Simulation summary

Formula; Symmetry; expt.; Theory; Result
Sr3PbSe3S; Pm-3m; -; HSE; V/N 29.5 Å^3/atom
SnO; P213; SnO (P4/nmm): smallest direct gap 2.27 eV; HSE; theoretical smallest valence-to-conduction band separation at the same k-point 2.81 eV
Te2SeO7; Pmn21; -; r2SCAN+D4; "frequency of the lowest Γ-point optical mode 49 cm-1; highest zone-centre vibrational frequency including the LO shift 937 cm-1; smallest principal static dielectric constant 11.92"
DyZn4In; F-43m; -; a learned potential, which relaxed it where DFT didn't; "MLIP equilibrium volume V_0 18.62 Å^3/atom; formation energy ΔE_f predicted by a machine-learned interatomic potential (MLIP) for its own relaxed structure -0.163 eV/atom; distance to the convex hull for the structure optimised solely with a machine-learnt potential 167 meV/atom"